DFT results

| Compound | System | Theory | Remark | in-plane IR intensity per cell (x + y) [km/mol] |
|---|---|---|---|---|
| α-cristobalite SiO2(101) with 4.9 single silanols per nm² | band of the antisymmetric deformation of CH3 bonded to O (6 modes per cell) at the reacting site before the step O-Hf(OMe)3* + H2O → O-Hf(OH)(OMe)2* + MeOH (earlier: Hf(OMe)4 monomer binds at O-H and loses OMe as MeOH), 1.6 nm² cell | PBEsol | not checked against measurements; rough, from few k-points | 20 |